Calculated properties

[DFT-PBEsol] CuNi₃RhTa (R3m, #160): formation energy = -0.26 eV/atom
[PET-OMat-S (machine-learned potential)] Hf₄MgN₅ (I4/m, #87): shear modulus (Hill average) = 163.0 GPa, Young's modulus (Hill average) = 398.1 GPa, elastic constant C11 = 472.2 GPa, elastic constant C12 = 124.5 GPa, elastic constant C13 = 108.0 GPa, elastic constant C33 = 518.9 GPa
[DFT-PBEsol] GaBAs2 (P3m1), Zn substituting for Ga, 1 in 9 (remark: doubtful): substitution energy = -0.04 eV
[HISS] Ca₆OSn₂ (P-3m1, #164), (0001) surface, 11.3 Å slab: work function = 3.23 eV